Crystal  Case  Functional  Remark  Result
P-for-Al substitution at the CSL interface of RuAl(110) and WC-type TaN(0001) (Ta-terminated)  one solute atom per 1.51 nm², with TaN strained 1.6% and -0.5% to fit a 6:10 surface-cell match at 24.7° rotation  r²SCAN  not checked against measurements; an idealized interface, with no sites tried inside the TaN; the host has moments that may be an artifact; may not be fully relaxed; the conductor would break within itself first  FS segregation energy on the TaN side of the fracture with respect to substitutional solute in bulk RuAl (negative favors segregation) 0.70 eV
Al-for-Ru substitution at the coincidence-type interphase boundary between (110)-oriented RuAl and (0001)-oriented Ti  one antisite atom per 1.26 nm², matched at 10:18 surface cells, rotated by 5.3°, Ti strained by -2.2% and -4.2%  r²SCAN  not checked against measurements; an idealized interface, with no sites tried inside the Ti; a lower structure may exist; a lower, rearranged form isn't counted; the conductor would break within itself first  free-surface segregation energy in RuAl, antisite on the RuAl fracture surface, referenced to a bulk substitutional site (negative if bound) -1.03 eV